* Au2ThRb2Se4 [C2/m, #12]: r²SCAN V/N 29.9 Å³ per atom
* Ta3CN2 [P-62m, #189]: r²SCAN+D3(BJ)-ATM V/N 10.9 Å³ per atom